DFT results

[r2SCAN+D3(BJ)] C8H12Cl4N4O2V2 in P-1, under 1 GPa: net magnetization = 0.06 μ_B/atom
[EAM (force field)] NiAu8 in I4/mmm: atomic volume = 16.4 Å3/atom
[HSE06] Ti3Ni2Si3Ge in Cm: mean density of states in a window of roughly ±0.2 eV centred on EF = 0.280 states/eV per atom
[HSEsol] SnHfS2Se2, two-dimensional crystal (remark: doubtful: the gap is so narrow that the bands may be crossed or inverted): theoretical minimum vertical band gap = 0.868 eV
[PBEsol] Lu3O8 in P-62m, fixed U3O8 cell: average nearest-neighbor distance ⟨dNN⟩ = 2.153 Å, average nearest-neighbor distance at the 6-coordinate Lu site = 2.167 Å
[r2SCAN50] Hf3PtS2Se6 in P2/m, +1% [010] uniaxial strain: theoretical minimum vertical band gap = 3.186 eV
[PET-OMat-S (machine-learned potential)] RuNi2Pt2Pd in I4mm: vt (polycrystal) = 2.459 km/s, Debye temperature ΘD from the average sound velocity = 342.8 K
[HSE06+D3] P2OS2 in C2/m (remark: doubtful): directional harmonic mean hole mass ⟨1/mh*⟩⁻¹ = 1.065 m0
[MACE-MPA-0 (machine-learned potential)] Cu2ZnSiO4 in C2/m: atomic volume = 10.9 Å3/atom
[rVV10] Li2ReI6 in P-31m (remark: not the ground state): bulk modulus = 16 GPa
[PBEsol] Mn3Fe3PtPd in P4mm, fixed Mn3Fe3PtNi cell: net magnetization = 0.65 μ_B/atom
[PBEsol] Y3Co4As4 in Immm: formation energy per atom = -0.89 eV atom⁻¹
[rev-vdW-DF2] ordered TiSe1.5Te0.5 in P-6m2, +2.4% [0001] uniaxial strain: atomic volume = 23.5 Å3/atom
[evGW@r2SCAN] C14H14N4O6 in P-1, at 1.5 GPa: theoretical band gap = 5.26 eV
[r²SCAN] Sr2AsI in R-3m: formation energy per atom = -1.77 eV atom⁻¹
[HSE06+D3(BJ)] C8H6F3NO in P-1: theoretical minimum vertical band gap = 4.751 eV
[PET-OMAD-S (machine-learned potential)] Cu2Ge3 in P63/mmc, fixed Au2Ge3 cell: single-crystal elastic constant C44 = 5.28 GPa, νH = 0.330, longitudinal sound velocity vl (polycrystalline) = 2.862 km/s, vt (polycrystal) = 1.443 km/s, Debye temperature ΘD from the average sound velocity = 178.7 K
[PBEsol] PuTl3 in Pm-3m, +3% biaxial strain in the (111) plane: theoretical band gap = 0.00 eV
[HSE06] BiNi2GaO6 in R3: net magnetization = 0.20 μ_B/atom
[r²SCAN] antifluorite Mg2Ge in Fm-3m, under biaxial strain of +1% in the (111) plane: theoretical band gap = 0.39 eV [experiment: unstrained Mg2Ge (antifluorite, Fm-3m): band gap = 0.54 eV (298 K)]
[HSE06] ScBiS3 in R3c, +2% biaxial strain in the (0001) plane, other dimensions held (remark: doubtful: two programs disagree under PBEsol): directional harmonic mean hole mass ⟨1/mh*⟩⁻¹ = 0.980 m0
[PET-MAD-S 1.6 (machine-learned potential)] KBiSeTe in R3m: single-crystal elastic constant C44 = 19.26 GPa, νH = 0.262, longitudinal sound velocity vl (polycrystalline) = 3.017 km/s, vt (polycrystal) = 1.714 km/s, Debye temperature ΘD from the average sound velocity = 175.3 K
[r²SCAN] La4CoBiSb in Amm2, +1.5% [100] uniaxial strain: cell length a = 4.910 Å, lattice constant b = 5.166 Å, c = 16.92 Å, mass density = 7.316 g/cm³, average nearest-neighbor distance ⟨dNN⟩ = 2.916 Å, shortest La–neighbor distance in the first coordination shell = 2.455 Å
[PBEsol] KCdPS4 in I-4: theoretical band gap = 2.69 eV
[PET-MAD-S 1.6 (machine-learned potential)] GaAlN2 in Cm, -1.6% biaxial strain in the (001) plane: E_strain = 6.747 meV atom⁻¹, ⟨σ∥⟩ (tension positive) = -6.373 GPa
[HSE06] RhAl2 in I4/mmm: theoretical band gap = 0.00 eV
[MACE-MPA-0 (machine-learned potential)] HfTiAl in P63/mmc (remark: without LO-TO splitting): highest optical phonon frequency at Γ = 323 cm^-1
[MS1] Rb3TaTe4 in I-43m, +2.4% biaxial strain in the (001) plane: theoretical minimum vertical band gap = 1.632 eV
[MACE-MPA-0 (machine-learned potential)] Fe7Ga3 in C2/m: modulus of rigidity (Hill average) = 42.38 GPa, VRH Young's modulus = 115.6 GPa, νH = 0.364, longitudinal sound velocity vl (polycrystalline) = 4.970 km/s, vt (polycrystal) = 2.296 km/s, Debye temperature ΘD from the average sound velocity = 332.7 K
[HSE06] ordered MgSn0.5Si0.5N2 in I-42m, under 4.5 GPa: theoretical minimum vertical band gap = 3.453 eV, directional harmonic mean hole mass ⟨1/mh*⟩⁻¹ = 1.309 m0
[PBEsol] Sr2LuInTe4 in P2/m, at 2 GPa: reflectance at 589 nm = 34.09 %, n(589 nm) = 3.554, Im(ñ) at 589 nm = 0.910, n(193 nm) = 1.168, Im(ñ) at 193 nm = 2.124
[r²SCAN] MoRu2 in C2/m, +2% [100] uniaxial strain: atomic volume = 14.3 Å3/atom